At the AM05 level, tetragonal SnVRh2 (space group I4/mmm, tetragonal) shows a V spin magnetic moment ms of 0.99 μB.
At the PBE0 level, D022 Al3V (space group I4/mmm, tetragonal) shows a V spin magnetic moment ms of 0.00 μB.
At the BLYP level, 1T-VSe2 (space group P-3m1, trigonal) (remark: it relaxed far from the starting structure) shows a V spin magnetic moment ms of 1.12 μB.
At the hybrid DFT (HSE06) level, Magnéli phase V5O9 shows a V spin magnetic moment ms of 1.52 μB.
According to rev-vdW-DF2, lacunar spinel GaV4Se8 (space group F-43m) has a V spin magnetic moment ms of 1.16 μB.
According to HSEsol, orthorhombic V2NaO5 (space group Pmmn, orthorhombic) has a V spin magnetic moment ms of 0.38 μB.
According to r2SCAN+D4, CdI2-type VCl2 (space group P-3m1) has a V spin magnetic moment ms of 2.43 μB.
According to hybrid DFT (HSE06), monoclinic V6O13 (space group C2/m, monoclinic) has a V spin magnetic moment ms of 0.82 μB and an O spin magnetic moment ms of 0.23 μB.
Experimentally, VPt3 (phase not stated) has an ordered moment of 1 μB (for V, 1.7 K, atomically ordered). According to r2SCAN+rVV10, D022 VPt3 (space group I4/mmm) has a V spin magnetic moment ms of 1.32 μB and a Pt spin magnetic moment ms of 0.09 μB.
At the rev-vdW-DF2 level, Heusler VRu2Si shows a V spin magnetic moment ms of 0.79 μB.
According to rev-vdW-DF2, Cr3Si-type V3Ge has a V spin magnetic moment ms of 0.00 μB.
According to r2SCANh, monoclinic VNaSi2O6 (space group C2/c, monoclinic) has a V spin magnetic moment ms of 1.51 μB.
At the vdW-DF3-opt2 level, BaV6O11 (space group P63/mmc) shows a V spin magnetic moment ms of 1.13 μB.
According to r2SCANh, orthorhombic V4KO10 (space group Cmcm, orthorhombic) has a V spin magnetic moment ms of 0.29 μB.
At the HSEsol level, O3-VLiO2 shows a V spin magnetic moment ms of 1.46 μB.
At the revTPSS level, C15 V2Hf (space group Fd-3m, cubic) shows a V spin magnetic moment ms of 0.00 μB.